Simulation summary

| compound | space group | case | functional | a-axis length [Å] | lattice parameter b [Å] | c-axis lattice parameter [Å] | D_calc [g/cm^3] | average nearest-neighbor distance [Å] | shortest Sn nearest-neighbour distance [Å] |
|---|---|---|---|---|---|---|---|---|---|
| SnSi3CGe3 | Pmm2, orthorhombic | -1.2% (001) biaxial strain | r²SCAN | 3.713 | 7.617 | 5.395 | 4.710 | 2.207 | 2.529 |